Computed values

a free-standing (112) film of 8 cation layers cut from tetragonal (P42/nmc) HfO2, indexed on a 3.6 × 3.6 × 5.2 Å cell, bare; one-shot HSE06 on r²SCAN+rVV10 orbitals and geometries (remark: this method missed its lab check; it may have no barrier to the lower form; only metastable; the k-mesh can miss a band edge); ionization energy (IE) from the bulk VBM to the higher of the two faces' vacuum levels: 6.99 eV; bulk-referenced ionization potential on the side with the lower vacuum level: 6.96 eV
slab model of the tetragonal ZrO$_{2}$ (112) surface (P42/nmc, free-standing, 8 cation layers), indexed on a 3.6 × 3.6 × 5.2 Å cell, with 3 H2O taken up on each face per 37 Å² cell; one-shot HSE06 on r²SCAN+rVV10 orbitals and geometries (remark: this method missed its lab check; it may have no barrier to the lower form; some molecules are loosely bound and turn easily; sensitive to the arrangement of H; only metastable; the k-mesh can miss a band edge); mean bulk-based ionization potential (IP) of the top and bottom surfaces: 7.96 eV
isolated slab with 6 metal-atom layers built from bulk P21/c Hf$_{0.5}$Zr$_{0.5}$O$_{2}$ in the (001) orientation, Hf and Zr in alternate planes, with 2 NH3 taken up on each face per 27 Å² cell; HSE06 on r²SCAN+rVV10 geometries (remark: not checked against measurements; sensitive to the arrangement of H; the k-mesh can miss a band edge); surface ionization potential on the side where the vacuum level lies higher: 5.03 eV; depth of the valence band maximum below the lower of the two surface vacuum levels: 4.85 eV